Simulation summary

Crystal	Space group	System	Theory	Remark	Result
Sc₄FeCo₃ intermetallic	I4/mmm	(100) slab, 4.3 Å film	r2SCAN	-	electron work function 3.41 eV
CeHg intermetallic	Pm3̄m	(110) slab, 8.0 Å film	LDA	-	electron work function 3.55 eV
Sc₄C₂SSe	P6̄m2	(112̄0) slab, 5.2 Å film	PBEsol	-	electron affinity 3.59 eV
AuNiSb (gold nickel antimonide)	F4̄3m	point defect V_Au⁰, 24-atom cell	r2SCAN	-	density of states within about 0.4 eV of the Fermi energy 0.566 states/eV per atom
K₂ScSbTe₄	P2/m	point defect Sb_Sc⁰, 32-atom cell	DD-r2SCANH	-	calculated largest spacing between adjacent energy levels near the Fermi level 1.830 eV; calculated HOMO-LUMO gap 1.830 eV
MgZn3O4	P21/m	(010) surface, 4.5 Å film	PBEsol	-	electron work function 4.67 eV
Rb₂Na₂Mg₃CdBi₄	Fmm2	-	r2SCAN	-	B_0 17 GPa
TiPtNiZn intermetallic	I4̄m2	point defect Hf_Ti, 1 in 8	r2SCAN+SOC	-	density of states within about 0.4 eV of the Fermi energy 0.553 states/eV per atom
V₇Ru intermetallic	Im3̄m	point defect Mn_V (next to 8 V), 1 in 28	r2SCAN+rVV10	doubtful: it includes the strain energy of another functional's geometry	energy of substitution -0.30 eV
Mg₄NiAu₂ intermetallic	R3̄m	(101̄0) slab, 3.9 Å film	LDA	doubtful: it includes the strain energy of another functional's geometry	E_surf 1.20 J/m²
NbRhNi₂ intermetallic	Pmmn	-	r2SCAN+rVV10	-	heat of formation -0.38 eV per atom
Mg₃YCu₃ intermetallic	P6₃/m	(0001) slab, 8.7 Å film	HSE06	-	calculated band gap 0.00 eV
BaSr₃Au₈Al₄Sn₄	I4mm	-	r2SCAN	-	mean atomic volume 23.4 A^3/atom
BSe	P3̄m1	nanosheet, 3 layers	HSEsol	-	calculated band gap 3.12 eV
Y₃Pd₁₂Ag intermetallic	P4/mmm	-	r2SCAN	-	cell parameter a 4.074 angstrom; lattice parameter c 16.17 angstrom
SrLaAgSTe2	Cmcm	(010) surface, 14.4 Å film	HISS	-	calculated minimum vertical band gap 2.007 eV
Ag₂SnSTe₂	Cmc2₁	-	rev-vdW-DF2	doubtful: it includes the strain energy of another functional's geometry	heat of formation -0.11 eV per atom
Al₃N₂P	Cm	-	HSE06	-	calculated largest spacing between adjacent energy levels near the Fermi level 0.936 eV; calculated HOMO-LUMO gap 0.936 eV
ZrRhAg₂ intermetallic	I4/mmm	(100) slab, 3.8 Å film	SG4	-	density of states within about 0.2 eV of the Fermi energy 0.842 states/eV per atom
Ga3Se4	P-43m	neutral C interstitial, 28-atom cell, Se-rich	PET-OMat-S (machine-learned potential)	-	E_f 2.50 eV
Co₂NiCu₃ intermetallic	P3m1	(112̄0) slab, 4.9 Å film	PBEsol	-	density of states within about 0.2 eV of the Fermi energy 1.001 states/eV per atom; largest local spin magnetic moment μ_spin 1.912 μB
Pd	R3̄m	(0001) slab, 6.8 Å film	rVV10	-	density of states within about 0.2 eV of the Fermi energy 2.570 states/eV per atom
CaAlSi (calcium aluminum silicide)	I4₁md	(100) slab, 4.2 Å film	BEEF-vdW	doubtful: it includes the strain energy of another functional's geometry	E_surf 0.92 J/m²
TiPdZn₂ intermetallic	F4̄3m	(110) slab, 8.6 Å film	r2SCAN	-	E_surf 1.65 J/m²